crystal, space group, method, lowest Γ-point phonon frequency excluding acoustic modes (imaginary reported as negative) [cm^-1]
Al3AsSb2, #156, DFT (PBEsol), 32.68